Computed values

Formula	Symmetry	Method	Shear modulus [GPa]	Young's modulus [GPa]	Poisson ratio	Density [g/cm³]	Hydrostatic bulk modulus [GPa]	Universal anisotropy index
VNi4Zn	C2/m	r2SCAN	78.3	209	0.33	8.71	208	1.9
C5H4AgN2O6Re	P2_1/c	r2SCAN+rVV10	5.8	16.0	0.37	3.46	17.0	7.6